First-principles data

Compound	Case	Method	Remark	Result
amorphous Al2O3 with 7.2 OH per nm²	reaction [C2F3O2]* + MoO2Cl2 → Cl* + [C2F3O2]MoO2Cl* at a full inhibitor layer of CF3COOH (bound by CF3COOH + OH* → C2O2F3* + H2O; 3.6 per nm²), 1.11 nm² cell, gas at 10 Pa	transition-state theory on optB88-vdW//r2SCAN+rVV10	not checked against measurements; one patch of a glass that a learned potential made; the slab has a lower form; with estimated vibrations	log10 k_fwd (k_fwd in s⁻¹, adsorbed reactant) at 400 °C 2.5
bare Pt(111) slab	reaction Ru(tmm)(CO)3 → Ru(tmm)(CO)2* + CO* (Ru(tmm)(CO)3 = tricarbonyl(trimethylenemethane)ruthenium) at a full inhibitor layer of acetylacetone (enol) (bound by Hacac → C5H7O2* + ½ H2; 2.4 per nm²), in-plane cell area 1.67 nm², pressure of the gas 10 Pa	transition-state theory on rev-vdW-DF2//r2SCAN+rVV10	not checked against measurements; a higher saddle may lie on the way; from a constrained structure, not a true saddle; with estimated vibrations	log10 k_fwd (k_fwd in s⁻¹, adsorbed reactant) at 250 °C -15.0
bare Ru(0001) slab	reaction Hf(NEtMe)4 → Hf(NEtMe)3* + NEtMe* (Hf(NEtMe)4 = tetrakis(ethylmethylamido)hafnium) at a full inhibitor layer of acetylacetone (enol) (bound by Hacac → C5H7O2* + ½ H2; 2.5 per nm²), less one molecule per cell,, in-plane cell area 1.57 nm², pressure of the gas 10 Pa	transition-state theory on rev-vdW-DF2//r2SCAN+rVV10	not checked against measurements; from a constrained structure, not a true saddle; with estimated vibrations	log10 k_fwd (k_fwd in s⁻¹, adsorbed reactant) at 250 °C -1.6
a-SiO2 with an OH site density of 4.1 sites/nm²	reaction O-H* + Ru(chd)(CO)3 → O-Ru(CO)3(chd·H)* (Ru(chd)(CO)3 = tricarbonyl(1,3-cyclohexadiene)ruthenium) at a full inhibitor layer of butylphosphonic acid (bound by BuPO3H2 + OH* → PC4H10O3* + H2O; 3.4 per nm²), in-plane cell area 1.45 nm², pressure of the gas 10 Pa	transition-state theory on HSE06-D3(BJ)//r2SCAN+rVV10	not checked against measurements; from a constrained structure, not a true saddle; one patch of a glass that a learned potential made; the slab has a lower form; with estimated vibrations	log10 k_fwd (k_fwd in s⁻¹, adsorbed reactant) at 250 °C -39.6